DFT results

crystal & symmetry & theory & elastic modulus C$_{33}$ [GPa] & elastic modulus C$_{44}$ [GPa] & maximum site-projected spin moment [Bohr magnetons] & Poisson's ratio ν$_H$ in the Hill approximation & longitudinal sound velocity v$_l$ (polycrystalline) [km/s] & polycrystalline shear wave velocity [km/s] \\
\hline
MgGd$_3$O & R$\bar{3}$m & r2SCAN meta-GGA & 124.5 & 40.49 & 7.133 & 0.246 & 4.106 & 2.384 \\